Calculated properties

crystal & symmetry & system & functional & onset of strong absorption (10 per μm) [eV] & reflectance at 589 nm [%] & refractive index at 589 nm & extinction coefficient at 589 nm & refractive index at 193 nm & extinction coefficient at 193 nm \\
\hline
monoclinic Al2Cl2SSe & #6 & -1.2% uniaxial strain along [010] & GW (G₀W₀@HSE06) & 6.638 & 9.707 & 1.905 & 0.000 & 2.513 & 0.059 \\